First-principles data

At the AM05 level, F replacing O (FO) (site 6 of 6) in HfZr3O8 (space group Pmm2) (6.25% F-doped) (remark: doubtful) shows a total magnetic moment per cell of 0.050 Bohr magnetons and a maximum local spin moment of 0.008 Bohr magnetons.
According to GGA-PBE, Si3GeSn2 (space group Cm) has an atomic volume of 25.5 A^3/atom.
According to MACE-MPA-0 (machine-learned potential), the (100) face of Au5CuSn6 (space group C2/m) (19.8 Å thick) has a surface energy per unit area of 0.54 J/m^2.
According to GGA-PBE, the (100) face of YInN2 (space group P4/nmm) (6.9 Å thick) has an ionization potential of 3.87 eV.
At the MACE-MPA-0 (machine-learned potential) level, Sr4HfTiNb2O12 (space group I4/mmm) shows a bulk modulus K of 168 GPa.
According to HSE, Rb2SnI6 (space group Fm-3m) has a computed bandgap energy of 0.62 eV.
At the GGA-PBEsol level, Nb4C3N2 (space group C2/m) shows an average DOS within approximately ±0.4 eV of the Fermi level of 0.232 states/eV per atom.
At the GGA-PBEsol level, the (110) face of HfSnS4 (space group Imma) (5.1 Å thick) shows an ionization potential of 5.99 eV.